Cd4HgSSe4 (Imm2), (100) surface, 8.6 Å film
functional: HSE06 hybrid DFT
electron affinity: 4.2 eV

orthorhombic BaHfSe3 (001) (Cmcm), 13.0 Å film
functional: HISS
electron affinity: 3.5 eV

tetragonal RbAgC2 (110) (P4/mmm), 15.8 Å film
functional: r2SCAN meta-GGA
electron affinity: 2.4 eV

MgY2HfO6 (P21/c), (010) surface, 11.3 Å film
functional: HISS
electron affinity: 2.0 eV

monoclinic Ba2CaUO6 (010) (P21/c), 6.1 Å film
functional: HSEsol
electron affinity: 2.0 eV

cubic CaF2 (311) (Fm-3m), 6.5 Å film
functional: DFT (PBEsol)
electron affinity: 1.8 eV

hexagonal AuRhO2 (10-10) (P63/mmc), 8.0 Å film
functional: HISS+SOC
remark: doubtful
electron affinity: 4.0 eV

monoclinic GaAlS2Se (010) (Cm), 9.3 Å film
functional: HSE06 hybrid DFT
remark: doubtful: the cells may differ in a second way, such as a distortion that only some of them made, so their differences needn't come from the stated change
electron affinity: 3.5 eV

Y2SSe2 (Immm), (010) surface, 8.4 Å film
functional: mBEEF
electron affinity: 3.8 eV

6H-PbI2 (P3m1), sheet, 1 layer
functional: DFT-LDA
electron affinity: 4.2 eV

tetragonal KAgSe (100) (P4/nmm), 17.8 Å film
functional: DFT (PBEsol)
electron affinity: 3.1 eV

trigonal YCuSe2 (11-20) (P3m1), 4.0 Å film
functional: AM05
electron affinity: 3.1 eV

orthorhombic Mg2GeSiN4 (110) (Pmn21), 8.4 Å film
functional: HISS
electron affinity: 1.9 eV

trigonal CsRhSe2 (11-20) (P-3m1), 11.6 Å film
functional: DFT (PBEsol)
electron affinity: 2.7 eV

AgBi3O4Br2 (Amm2), (110) surface, 3.9 Å film
functional: HSE12
electron affinity: 3.4 eV

monoclinic CoCl3 (C2/m), freestanding sheet, 3 layers
functional: rVV10
electron affinity: 5.7 eV

hexagonal EuAuAs (11-20) (P63/mmc), 8.8 Å film
functional: HISS
remark: doubtful
electron affinity: 3.4 eV

orthorhombic Cs2Pt2NiSe4 (110) (Fmmm), 5.7 Å film
functional: HLE16
electron affinity: 4.2 eV

In2Te3, freestanding sheet
functional: r2SCAN meta-GGA
remark: doubtful
electron affinity: 4.0 eV

monoclinic Bi3PS3 (010) (P21/m), 8.1 Å film
functional: PBEsol+D3(BJ)
electron affinity: 4.3 eV

VNICl3, S incorporated on the Cl sublattice (site 3 of 3) in a sheet, 5.56% S
functional: HSE06 hybrid DFT
remark: doubtful
electron affinity: 5.8 eV

orthorhombic Y2PtSi (010) (Amm2), 4.0 Å film
functional: HSE06 hybrid DFT
remark: doubtful: this k-mesh is coarse for a metal
electron affinity: 1.9 eV

tetragonal LiGaO2 (110) (I-42d), 6.3 Å film
functional: DFT (PBEsol)
electron affinity: 3.6 eV

rhombohedral MgSn2As2 (11-20) (R-3m), 6.1 Å film
functional: DFT (PBEsol)
electron affinity: 3.9 eV